Computed values

- interstitial H near the a-Al₂O₃/a-InGaZn₄O₇ interface, 1.7 Å into the amorphous InGaZn4O7 from interface 2, bonded to 1 O at charge +1, bonded to 2 Zn at charge -1: DFT-HSE06 (remark: one site in one model; shallow levels aren't counted; its depth differs with its charge) stable charge state q for any EF in the a-InGaZn₄O₇ gap 1 e
- Al_Zn-H complex near the a-HfO₂/a-InGaZn₄O₇ interface, 6.8 Å into the amorphous InGaZn4O7 from interface 1: HISS (remark: one site in one model; shallow levels aren't counted) stable charge state q for any EF in the a-InGaZn₄O₇ gap 2 e